Calculated properties

DFT (r2SCAN) run on CrRuP [Pnma], (201) surface finished: surface energy γ = 2.0 J/m²
DFT (r2SCAN) run on TaMn2Fe6 [R-3], (0001) facet finished: surface energy γ = 2.4 J/m²
DFT (r2SCAN) run on Hf3Pd4P4 [Pm], (111) facet finished: surface energy γ = 1.4 J/m²
DFT (r2SCAN) run on magnesium cyanamide [R-3m], (01-12) facet finished: surface energy γ = 0.6 J/m²
DFT (r2SCAN) run on TiBe [Pm-3m], (211) facet finished: surface energy γ = 2.8 J/m²
DFT (r2SCAN) run on Heusler Co2FeGe [Fm-3m], (211) surface finished: surface energy γ = 2.3 J/m²
DFT (r2SCAN) run on YCo2NiZn2 [Cmmm], (010) surface finished: surface energy γ = 1.7 J/m²
DFT (r2SCAN) run on Fe2AlB2 [Cmmm], (111) facet finished: surface energy γ = 2.3 J/m²
DFT (r2SCAN) run on Nb9PdAs7 [P-6], (10-10) surface finished: surface energy γ = 1.7 J/m²
DFT (r2SCAN) run on BaBi2O6 [P-31m], (10-11) facet finished: surface energy γ = 0.7 J/m²
r2SCAN+rVV10 run on Ba4P2S [I-42d], (100) surface (remark: may be polar) finished: surface energy γ = 0.8 J/m²
DFT (r2SCAN) run on CsCl-type MgAu, (110) facet finished: surface energy γ = 0.9 J/m²